1. ReF6 (R-3), at 2 GPa: r²SCAN+D3(BJ) net spin moment 0.1 μB per atom
2. Al5Co2Ta (I4/mmm), 6 GPa: hybrid DFT (HSE06) DOS within ~0.2 eV of E_F 0.094 states/eV per atom, Voigt–Reuss–Hill shear modulus 134.2 GPa, polycrystalline Young's modulus (Hill) 324.7 GPa, elastic constant C11 361.8 GPa, elastic constant C12 104.8 GPa, elastic constant C13 107.5 GPa
3. RhCoMnTa (I-4m2): PET-OMat-S (machine-learned potential) (remark: doubtful: it relaxed to a cell whose proportions differ from the given one's by over 8%) incompressibility 185 GPa
4. ordered Ba0.5Ca0.5RuO3 (Pmn2_1): DFT (r2SCAN) longest Ba bond length in the first coordination shell 3.016 Å
5. YLaRb2O4 (P2/m): hybrid DFT (HSE06) electron effective mass 0.61 m₀
6. C4H24Cl2N8NiO8Se4 (P-1), on the lattice of C4H24Cl2N8NiO8S4: PBEsol+DMFT maximum PM-phase persistent d-shell moment 1.822 μB, maximum instantaneous local moment of a d shell 1.873 μB
7. PbPt7 (Fm-3m), (110) biaxial strain, ε = +1%: GFN1-xTB (tight binding) average volume per atom 18 Å³ per atom
8. AgAu4 (I4/m): SCAN computed electronic band gap 0.0 eV